DFT results

rev-vdW-DF2//r2SCAN+rVV10 gives the reaction SiH2(g) + Cl* → SiH2Cl* (insertion in a surface bond) at a surface Ge atom on Cl-covered Ge(111) (1.25 nm² cell) (remark: not checked against measurements; a barrierless path may exist; other bonds change too; the products lie above the transition state; the saddle covers only part of the step) an activation energy from the start of the reaction path of 1.00 eV.

ωB97M-V//r2SCAN+rVV10 with a CCSD(T) cluster correction gives the reaction O-H* + O-AlCl2* → (O)2AlCl* + HCl (later ligand exchange; following O-H* + AlCl3 → O-AlCl2* + HCl; the grafted Al is bonded to one O and one OH of the surface) on amorphous SiO₂ with a surface OH concentration of 4.1 per nm² (surface supercell of 1.45 nm²) (remark: r2SCAN+rVV10 missed its lab check on barriers; one patch of a glass that a learned potential made) a ΔE‡ of 1.33 eV.

HSE06-D3(BJ)//r2SCAN+rVV10 gives the reaction Si2H6(g) → SiH3* + SiH3* (dissociative adsorption) at the two atoms of one dimer (bare Si and bare Si) on otherwise H-covered Si0.5Ge0.5(001)-2×1, strained to the lattice of Si (−2.0%) (2.36 nm² cell) (remark: r2SCAN+rVV10 missed its lab check on barriers; a lower path may exist; one random arrangement of the alloy) an energy barrier measured from the adsorbed state of 0.63 eV, an apparent barrier referenced to separated reactants of -0.01 eV, a reverse reaction barrier of 2.83 eV and a max(E_j − E_i) over all states i and later states j of the reaction path of 0.63 eV.

HSE06-D3(BJ)//r2SCAN+rVV10 gives the reaction H* + H* → H2(g) (recombinative desorption) at neighbouring atoms of two dimers in one row (Si-H and Si-H) on otherwise clean Si(001)-(2×1) surface (surface supercell of 2.36 nm²) (remark: r2SCAN+rVV10 missed its lab check on barriers; a bare dimer is flat rather than buckled in some state; the reference surface relaxed to a lower form) a ΔE‡ of 2.23 eV and an E_a,rev (from adsorbed products) of 0.13 eV.

r2SCAN+rVV10 predicts that the reaction N-H* + SiMe3(NMe2) → N-SiMe3* + HNMe2 (first ligand exchange) on NH₂/H-terminated AlN(101̄0), with one NH₂ per surface Al and one H per surface N (surface supercell of 0.93 nm²) (remark: this method missed its lab check on barriers) has an energy barrier measured from the adsorbed state of 1.87 eV, an apparent barrier referenced to separated reactants of 1.27 eV, an E_a,rev (from adsorbed products) of 1.91 eV and an overall barrier height, largest energy difference between any state and a later, higher one, counting desorption of 1.87 eV.

r2SCAN+rVV10 gives the reaction O-H* + O-HfI3* → (O)2HfI2* + HI (later ligand exchange; following O-H* + HfI4 → O-HfI3* + HI; the grafted Hf is bonded to two O and one OH of the surface) on hydroxylated monoclinic HfO₂(1̄11) with 2.3 terminal and 2.3 bridging OH/nm² (surface supercell of 1.31 nm²) (remark: this method missed its lab check on barriers) a ΔE‡ of 1.27 eV, an E_a,rev (from adsorbed products) of 0.18 eV and an overall barrier height, largest energy difference between any state and a later, higher one, counting desorption of 1.94 eV.

RPBE//r2SCAN+rVV10 gives the reaction H* + H* → H2(g) (recombinative desorption) at neighbouring atoms of two dimers in one row (Si-H and Si-H) on Si(001)-(2×1), otherwise clean, 1 subsurface C atom under the site (surface supercell of 2.36 nm²) (remark: r2SCAN+rVV10 missed its lab check on barriers; a bare dimer is flat rather than buckled in some state; a state with two lone dangling bonds may have a lower, spin-polarized form) a ΔE‡ of 2.52 eV and an E_a,rev (from adsorbed products) of 0.53 eV.

r2SCAN on r2SCAN+rVV10 geometries predicts that the reaction Si-Si + H2O → Si-OH + H-Si of one molecule with one Si-Si bond in amorphous hydrogenated silicon with 10 at.% hydrogen content (simulated as H₁₂Si₁₀₈) (at one 2.43 Å bond picked for a low transition state and for a low product, with the attacked Si bonded to 4 Si, and the leaving Si to 4 Si at angles of 62°, 91° and 119° to the bond) (remark: barely checked against measurements; a learned potential made the glass; probably about 0.2 eV too low, to judge by coupled cluster on molecules; the highest of 2 saddles) has a barrier height from the molecule's lowest-energy configuration adjacent to the bond of 0.54 eV.

RPBE//r2SCAN+rVV10 gives the reaction O-Hf(NMe2)3* + H2O → O-Hf(NMe2)2(OH)* + HNMe2 (co-reactant's ligand exchange; following O-H* + Hf(NMe2)4 → O-Hf(NMe2)3* + HNMe2; the grafted Hf is bonded to two O of the surface) on hydroxylated monoclinic ZrO₂(1̄11) with 4.5 bridging OH/nm² (surface supercell of 1.33 nm²) (remark: r2SCAN+rVV10 missed its lab check on barriers; the barrier may be largely the molecule's release from another site) an energy barrier measured from the adsorbed state of 1.14 eV, an apparent barrier referenced to separated reactants of 0.59 eV and an E_a,rev (from adsorbed products) of 0.85 eV.

rev-vdW-DF2//r2SCAN+rVV10 predicts that the reaction EtOH → OEt* + H* (by O-H scission, opening one of the surface's Si-N bonds; EtOH = ethanol) on a-Si₃N₄ with an areal density of 4.3 per nm² for NH₂ and 4.3 per nm² for NH (supercell area of 1.16 nm²) (remark: r2SCAN+rVV10 missed its lab check on barriers; its edge-sharing tetrahedra may be unusually reactive; one patch of a glass that a learned potential made; the slab has a lower form) has a reaction barrier from the adsorbed state of 1.23 eV and a transition-state energy referenced to the reactants at infinite separation of 0.42 eV.

r2SCAN+rVV10 predicts that the reaction [C6H17N2Si]* + MoO2Cl2 → Cl* + [C6H17N2Si]MoO2Cl* at a full inhibitor layer of bis(dimethylamino)dimethylsilane (bound by SiMe2(NMe2)2 → SiC6H17N2* + ½ H2; 1.9 per nm²) on clean Ru(0001) (supercell area of 1.57 nm²) (remark: not checked against measurements; from a constrained structure, not a true saddle; the adsorbed precursor is ionized, so this holds only at about one per cell) has a reaction barrier from the adsorbed state of 0.86 eV.

rev-vdW-DF2//r2SCAN+rVV10 gives the reaction MoF6 → MoF5* + F* on a-Al₂O₃ with 7.2 F/nm² (supercell area of 1.11 nm²) (remark: r2SCAN+rVV10 missed its lab check on barriers; a lower, reacted state exists; includes a rearrangement of the surface; one patch of a glass that a learned potential made; the slab has a lower form) a reaction barrier from the adsorbed state of 0.04 eV.

RPBE//r2SCAN+rVV10 gives the reaction C3H7Si* → C3H7* + Si* at a full inhibitor layer of trichloro(propyl)silane (bound by Si(nPr)Cl3 → SiC3H7* + 3 Cl*; 2.0 per nm²) on clean Mo(110) (supercell area of 1.54 nm²) (remark: r2SCAN+rVV10 missed its lab check on layers' densities and losses; other bonds change too) an energy barrier to reaction of 2.24 eV.

optB88-vdW//r2SCAN+rVV10 predicts that the reaction [C4H10O3P]* + Ru(PhEt)(Et-chd) → [C4H10O3P]Ru(PhEt)* + Et-chd (Ru(PhEt)(Et-chd) = (1-ethyl-1,4-cyclohexadiene)(ethylbenzene)ruthenium) at a full inhibitor layer of butylphosphonic acid (bound by BuPO3H2 → PC4H10O3* + ½ H2; 5.6 per nm²), less one molecule per cell, on clean (100)-oriented TiN surface (supercell area of 1.78 nm²) (remark: not checked against measurements; from a constrained structure, not a true saddle; its electronic state is in doubt) has a reaction barrier from the adsorbed state of 5.71 eV.

r2SCAN+rVV10 gives the reaction CF3C2H4SH → C3H4F3S* + H* (by S-H scission) on clean Cu(111) (supercell area of 0.88 nm²) (remark: this method missed its lab check on barriers) a reaction barrier from the adsorbed state of 0.39 eV and a transition-state energy referenced to the reactants at infinite separation of -0.59 eV.